## PbCdSSe (space group Amm2)
r2SCAN+rVV10 results
remark: doubtful: it includes the strain energy of another functional's geometry
enthalpy of formation: -0.49 eV atom⁻¹